Crystal  Symmetry  Case  Theory  DOS within ~0.2 eV of EF [states/eV per atom]  Average electron speed at the Fermi level [10⁵ m/s]
AuMoV₂  P4/mmm, tetragonal  on the lattice of Ti2MoAu  AM05  1.211  2.486